Crystal & Space group & Case & Method & E_f [eV] \\
\hline
rhombohedral SbNi2AlO6 & R3 & neutral Ni vacancy (V_Ni) (site 1 of 2), 40-atom supercell, referenced to the pure elements & DFT-PBE & 1.18 \\